Calculated properties

We ran ωB97M-V/SMD//B3LYP-D4 on the aqueous cleavage of the Si-Sb bond of SiF3-SbH2 (a cluster model of antimony-doped silicon) by HF (3 additional explicit H₂O, etchant at 1 mol L⁻¹, associative reaction path) (remark: this method missed its lab check) and found that its product complex (PC) electronic energy relative to infinitely separated reactants is -119.0 kJ/mol.